r²SCAN predicts that Hf5 In1 La3 S10 Se3 [Fmm2, #42] has an enthalpy of formation of -1.91 eV atom⁻¹. r²SCAN predicts that Ge1 K2 Mg1 [Cmcm, #63] has an enthalpy of formation of -0.17 eV atom⁻¹. r²SCAN gives Lu4 N5 Sc1 [I4/m, #87] an enthalpy of formation of -2.05 eV atom⁻¹. r²SCAN+rVV10 gives chalcopyrite InAlAs<sub>2</sub> an enthalpy of formation of -0.48 eV atom⁻¹. r²SCAN predicts that La2BiInO7 [Imma] has an enthalpy of formation of -2.51 eV atom⁻¹. r²SCAN+U+rVV10 predicts that As1 Mn1 O7 Re1 [P-3, #147] has an enthalpy of formation of -1.75 eV atom⁻¹. r²SCAN gives V<sub>5</sub>S<sub>8</sub> (pentavanadium octasulfide) [P6<sub>3</sub>/mmc, #194] an enthalpy of formation of -1.18 eV atom⁻¹. r²SCAN+rVV10 predicts that MgZn2BeTe4 [I-42m] has an enthalpy of formation of -0.62 eV atom⁻¹.